According to r2SCAN meta-GGA, ThCa<sub>2</sub>S<sub>4</sub> [Cmmm, No. 65] (uniaxial [001] strain of -1.5%) has a distance from thorium to the furthest atom in its first coordination sphere of 2.786 Å and an average lateral strain of 0.407 %.

At the r²SCAN-L level, Cd<sub>6</sub>S<sub>4</sub>TeSe [Cm, No. 8] shows an average volume per atom of 27.6 Å³/atom.